compound & space group & method & formation energy [eV/atom] \\
\hline
BaPt$_2$Zn$_2$ & I4/mmm, no. 139 & DFT-r2SCAN & -0.7 \\